Calculated properties

| compound | system | method | remark | Bader charge of Cu (ground state) [e] | Bader charge of Cu (with the core hole, counting its charge) [e] |
|---|---|---|---|---|---|
| clean Cu(111) | surface Cu atom (bonded to 9 Cu, and to N of the adsorbate; 0.2 Å above the adsorbate-free surface's top heavy atom) beside reacted (3-dimethylaminopropyl)dimethylindium (split into C6H15InN (on Cu) and CH3 (on Cu)), surface coverage 1.14 nm⁻² | r2SCAN on r2SCAN+rVV10 geometries | other products may be lower | 0.15 | 0.65 |